{"compound": "the gas-phase protolysis SiBr4 + HI → SiBr3I + HBr", "method": "ωB97X-D3(BJ)", "activation entropy at 298 K and 1 bar (from separated reactants, singlet path) [J/(mol K)]": -131.5, "zero-point contribution to the activation enthalpy (from separated reactants, singlet path) [kJ/mol]": -1.5}
{"compound": "HfCl4 on OH/H-terminated GaAs(110), one OH per top Ga and one H per top As", "system": "coverage 0.74 per nm², intact", "method": "ωB97M-V//r2SCAN+rVV10", "remark": "not checked against measurements; the surface is metastable, as it has a lower form; at best metastable, as a reacted form is lower in r2SCAN+rVV10", "adsorption energy (negative if bound) [eV]": -1.85}
{"compound": "GaN (gallium nitride)", "system": "H interstitial, charge -1, no free-carrier scattering, averaged over directions", "method": "PBEsol (partly with r2SCAN force constants) + T-matrix and Boltzmann transport", "remark": "the same calculation in r2SCAN missed its lab check on dopants that give free carriers; the defect's scattering is probably a little low", "threshold defect concentration (lowering the lattice thermal conductivity at 300 K by 10%) [cm⁻³]": 1.8e+19, "threshold defect concentration (lowering the lattice thermal conductivity at 300 K by 50%) [cm⁻³]": 2.5e+20}
{"compound": "CoAl (cobalt aluminide)", "space_group": "Pm-3m", "system": "freestanding (110) thin film (t = 0.8 nm), 4 atomic layers, with 8.9 Cl atoms/nm² adsorbed in an ordered layer on the top face", "method": "RPBE on rescaled PBEsol geometries", "remark": "not checked against measurements; the adsorbed atoms are so close that they probably repel and overlap", "adsorption energy per Cl atom (against ½ Cl2, negative if bound, without zero-point energy) [eV]": -1.39}